A surface Ir atom (bonded to O and 9 Ir, and to Si of the adsorbate; 1.2 Å below the adsorbate-free surface's top heavy atom) beside intact adsorbed SiHCl3 on Ir(111) slab with a p(2×2) array of O adatoms in threefold fcc positions (¼ monolayer) (coverage 0.98 per nm²) was studied in r²SCAN on r²SCAN+rVV10 geometries (remark: partly dissociated, with a bond stretched by over 18%; at best metastable, as a reacted form is lower), where its Bader charge of Ir (ground state) equals -0.09 e and its Bader charge of Ir (with the core hole, counting its charge) equals -0.23 e. interstitially incorporated Ir in amorphous Si3N4 (charge 0, mean over cells) was studied in r²SCAN (remark: a learned potential made the glass), where its Bader charge of Ir (at the transition state of migration) equals -0.48 e, its net spin moment (at the transition state of migration) equals 1 μB, its distance from Ir to its nearest atom (at the transition state of migration) equals 2.09 Å and its strain energy of the glass (at the transition state of migration) equals 3.19 eV. Within r²SCAN, Ir substituted at the Ta position in non-crystalline Ta4N5 (mean over sites) (remark: a learned potential made the glass) is found to have a Bader charge of Ir of -0.09 e, a Bader volume of Ir of 18.7 Å³, a magnetic moment of Ir of 0.0 μB and a distance from Ir to its nearest atom of 2.04 Å. interstitially incorporated Ir in amorphous Pd78Cu6Si16 (relaxed from the largest voids, mean over sites) was studied in r²SCAN (remark: a learned potential made the glass), where its Bader charge of Ir (at the easiest hop's saddle) equals -0.81 e, its Bader volume of Ir (at the easiest hop's saddle) equals 18.6 Å³, its magnetic moment of Ir (at the easiest hop's saddle) equals 0.0 μB and its distance from Ir to its nearest atom (at the easiest hop's saddle) equals 2.29 Å.